Task: estimate the r2SCAN meta-GGA result for tetragonal Ba4LaO4 [I4/m].
Answer: magnetic moment 0.00 μB/atom